First-principles data

## InGaZnO4 (amorphous, quench rate = 270 K/ps), Zn atom (neighbours O at 1.91, 1.97, 1.97 and 2.11 Å; nearest metal Ga at 2.79 Å), defect-free, quenched sample 5
r²SCAN ΔSCF results
remark: not checked against measurements; a learned potential made the glass
ΔBE(Zn 2p) relative to the Zn mean in the defect-free film: -0.07 eV

## bare Cu(111), ordered monolayer of the carboxylic acid C12H22O2 (R-COOH → RCOO* + ½ H2, R = undec-10-enyl), 5.21 molecules per nm², 2 per cell
BEEF-vdW on rev-vdW-DF2 geometries results
remark: this kind of calculation missed its lab check; such changes were mostly too negative
ΔΦ: -0.48 eV

## Σ = 13, (431)[-111] symmetrical tilt boundary in f.c.c. Al
DFT (PBEsol) results
remark: not checked against measurements
interfacial work of separation: 1.79 J m⁻²

## amorphous Si3N4 with 4.3 NH2 and 4.3 NH per nm², reaction Ru(chd)(CO)3 → RuC9H8O3(NH2)* (in which the surface's Si-N bond parts, with what it took from the surface in brackets; Ru(chd)(CO)3 = tricarbonyl(1,3-cyclohexadiene)ruthenium) at a full inhibitor layer of acetic acid (bound by AcOH + NH2* → C2H3O2* + NH3; 4.3 per nm²), less one molecule per cell,, 1.16 nm² cell
r²SCAN+rVV10 results
remark: one patch of a glass that a learned potential made; the slab has a lower form
Bader net atomic charge of the reacting Si at the saddle point: 3.17 e
Bader net atomic charge of the reacting N at the saddle point: -1.65 e
Bader net atomic charge of the reacting C at the saddle point: 1.00 e
Bader net atomic charge of the reacting O at the saddle point: -1.29 e

## SiHI adsorbed on Si-terminated TiSi(210) (axes b < c < a)
rev-vdW-DF2 results
net adsorbate charge (Bader partitioning of the electron density): -0.58 e
adsorbate-induced work function change, one adsorbate per 0.97 nm²: 0.10 eV
highest harmonic wavenumber of the adsorbate: 1630 cm^-1

## amorphous InGaO_x (In/Ga = 1/1), O atom (bonded to 1 In and 2 Ga at 1.89 to 2.21 Å), defect-free, quenched sample 3
HSE06 on r²SCAN geometries results
remark: such values missed their lab check; a learned potential made the glass
C_Q (e²qQ/h) of ¹⁷O: 3.13 MHz

## WSi2, (530) surface, C11b structure, unreconstructed, vicinal to (110)
RPBE on rescaled PBEsol geometries results
remark: not checked against measurements
surface energy σ: 2.25 J m⁻²

## Si36N22C28H54 model of a-SiCN:H at 39 at% H, one CO molecule, at one cell's lowest site, centred 2.78 Å from the nearest atom of the undisturbed glass, closest contact C to H 2.69 Å, at rest
r²SCAN+rVV10 results
remark: the glass is a bond-switching model; for the intact gas, which may also react with the glass
rigid-host harmonic ω_max of the guest: 2180 cm^-1
ω_harm of the guest (2nd highest mode, fixed host): 170 cm^-1
3rd highest harmonic frequency of the guest (host atoms fixed): 100 cm^-1
4th highest guest harmonic frequency in the frozen-host approximation: 100 cm^-1
5th highest guest harmonic frequency in the frozen-host approximation: 70 cm^-1

## amorphous mixed oxide of indium, gallium and zinc in the atomic proportions 1:3:6, Ga atom (neighbours O at 1.81, 1.81, 1.87 and 1.99 Å; nearest metal Zn at 2.87 Å; 5.68 Å from the defect) at an O vacancy holding one H (charge 0; as H on metal; the missing O was bonded to 1 Ga and 3 Zn; nearest metals Ga at 1.8 Å, Zn at 1.9 Å, Zn at 2.2 Å, Zn at 2.7 Å and Zn at 3.3 Å)
DFT (r2SCAN) results
remark: a learned potential made the glass; this form is never the stable one in HSE06
site-projected s spin magnetisation (PAW sphere): 0.005 electrons
l = 1 projected spin population in the atom's PAW augmentation sphere: 0.019 electrons
spin-up minus spin-down d occupation in the atom's PAW sphere: 0.017 electrons

## dissociative electron attachment to gas-phase MoCl5(NCO) yielding Cl⁻ and MoCl4(NCO)
B2GP-PLYP-D3(BJ)//ωB97X-D3(BJ) results
remark: not checked against measurements
minimum energy thermochemically required for the reaction at 0 K: -1.77 eV

## Ru2Si (Pnma, No. 62), free-standing (010) slab, 0.4 nm thick,, 2 atomic layers
PBEsol on rescaled r²SCAN geometries results
N(E_F): 0.698 states/(eV atom)

## Al-doped rutile TiO2 with 2 Al replacing Ti and 1 O vacancy per 8 formula units, lowest arrangement found, (001) film clamped to the lattice of RuO2, space group Cm, the ideal rutile cell's axes a ≤ b, single domain at 0 K and fixed strain
r²SCAN+rVV10 with PBEsol's Born charges and ε∞ results
remark: this method missed its lab check; undoped rutile TiO2 comes out much too soft
Tr(ε_static)/3: 42.3
static ε_r perpendicular to the film surface: 63.6
static ε_r (E ∥ a): 31.6
b-axis static k value: 31.6
static relative permittivity along the c axis: 63.7

## rutile-phase TiO2 containing 2 Y and 1 W in place of Ti atoms per 8 formula units, lowest arrangement found, stress-free, space group Imm2
r²SCAN+rVV10 results
remark: not checked against measurements
mean titanium–ligand distance: 1.923 Å
min. Ti bond length: 1.786 Å
Ti effective coordination number: 5.1
maximum deviation of titanium from its ideal crystallographic position: 0.41 Å
mean tungsten–ligand distance: 1.810 Å
min. W bond length: 1.768 Å

## fourth intermediate in the aqueous cleavage of the Si-N bond of Si(NH2)3-NHSiH3 (a cluster model of silicon nitride) by acetic acid, 3 further explicit waters, etchant at 1 mol/L, associative path; at this point: adduct
B3LYP-D4/C-PCM results
Si–N distance to the leaving group: 2.010 Å

## amorphous Al2O3 with 7.2 OH per nm², reaction O-[C4H12NSi]* + Mo(NMe2)4 → O-Mo(NMe2)3* + [C4H12NSi]NMe2 (Mo(NMe2)4 = tetrakis(dimethylamido)molybdenum) at a full inhibitor layer of bis(dimethylamino)dimethylsilane (bound by SiMe2(NMe2)2 + H* → SiC4H12N* + C2H7N; 1.8 per nm²), 1.11 nm² cell
r²SCAN+rVV10 results
remark: not checked against measurements; an unconfirmed saddle; its electronic state is in doubt; one patch of a glass that a learned potential made; the slab has a lower form
energy of the transition state with respect to the separated reactants: 1.95 eV
activation energy E_a referenced to the adsorbed state: 2.57 eV

## reaction Rh(acac)(cod)* → Rh(CH3C(O)CHC(CH2)O)(cod)* + H* on Rh(111) precovered with 1.3 acac per nm², 1.57 nm² cell, acac: acetylacetonate, cod: 1,5-cyclooctadiene
harmonic transition-state theory on optB88-vdW//rev-vdW-DF2 results
remark: the same calculation in rev-vdW-DF2 missed its lab check on clean surfaces' barriers; may be too fast, as any rise to the separated fragments isn't counted
log10 of the forward rate constant in s⁻¹ at 200 °C: 7.6
log10 of the forward rate constant in s⁻¹ at 300 °C: 8.5
log10 of the forward rate constant in s⁻¹ at 400 °C: 9.2

## methyl-modified amorphous SiO2 (SiOCH surrogate, 2.8 Si-CH3 and 1.4 OH groups/nm²) with O-H* converted to O-WF5* by WF6 through HF elimination, reaction WF5* + H2 → WHF4* + HF, 1.45 nm² cell, gas at 10 Pa
transition-state theory on optB88-vdW//r²SCAN+rVV10 results
remark: not checked against measurements; one patch of a glass that a learned potential made; the slab may have a lower form
Arrhenius activation energy at 250 °C, relative to the adsorbed state: 1.86 eV
base-10 logarithm of the unimolecular rate constant from the adsorbed state in s⁻¹ at 250 °C: -8.5
log10 of the backward rate constant (s⁻¹) at 250 °C: 9.8
log10 of the reaction probability per impingement at T = 250 °C: -20.4

## Cl-covered Au(111) (0.9 Cl atoms per nm² on the terrace), etch step *Au + *Cl → AuCl(g) (the Au is an adatom, and takes Cl from the terrace), 1.16 nm² cell
r²SCAN+rVV10 results
Au-Cl separation at the saddle point (bond formed in the reaction): 3.11 Å
length of the shortest of 3 scissile Au-Cl bonds in the transition-state geometry: 2.78 Å
Au–Cl separation at the saddle point (longest of 3 bonds broken in the reaction): 5.08 Å
lower bound on the imaginary frequency of the first-order saddle point: 48 cm^-1

## the reaction SiCl2I* → SiCl2* + I* on Si-terminated C49-TiSi2(021) (axes a < c < b)
harmonic transition-state theory on RPBE//rev-vdW-DF2 results
log10 of the site-normalized backward rate constant in s⁻¹ at unit coverages, 300 °C: 3.0

## clean TiN(100) surface after uptake of 22.4 O atoms/nm², reaction O(g) → O(surface), 0.71 nm² cell
RPBE//r²SCAN+rVV10 results
remark: not checked against measurements; a rebuilt layer, which a real surface needn't reach; the slab may be too thin
average reaction energy from zero to this coverage: -5.47 eV

## OH/H-terminated Si(100)-(2×1) (one of each per dimer, all OH on the same side of the dimer row), band of the Si-H stretch of SiH bonded to three Si (one mode per cell) at the reacting site after the step O-H* + HfCl4 → O-HfCl3* + HCl, 1.2 nm² cell
DFT (PBEsol) results
remark: the product may have lower forms
mean internuclear distance r of the bonds taking part in the stretch: 1.504 Å

## surface reaction CH2* + O* ⟶ CH* + OH* on the Ru(10-15) slab
rev-vdW-DF2 results
remark: this method missed its lab check
activation barrier from reactants adsorbed at infinite separation: 1.34 eV

## Cu2O(100) with 5.6 bridging OH per nm² (a model of copper's native oxide), carrying the product of O-H* + RuO4 → O-RuO3(OH)*, reaction RuO3(OH)* + H2 → RuHO3* + H2O, 1.43 nm² cell, gas at 10 Pa
transition-state theory on optB88-vdW//r²SCAN+rVV10 results
remark: not checked against measurements; a higher saddle may lie on the way; a lower path may exist; a spin crossing wasn't calculated; its electronic state is in doubt; the precursor's own reaction is doubtful; with estimated vibrations
base-10 logarithm of the unimolecular rate constant from the adsorbed state in s⁻¹ at 250 °C: -1.7

## lone copper (Cu) atom on free-standing pristine graphene, lattice stretched 6% in both in-plane directions
RPBE on r²SCAN+rVV10 geometries results
remark: not checked against measurements
out-of-plane migration barrier through the layer from the landing site: 5.17 eV